Formula, Theory, Remark, Migration energy of the substitutional lead–rhodium vacancy complex [eV]
lead diffusing through bulk rhodium, PBEsol, the same calculation in r2SCAN missed its lab check, 2.08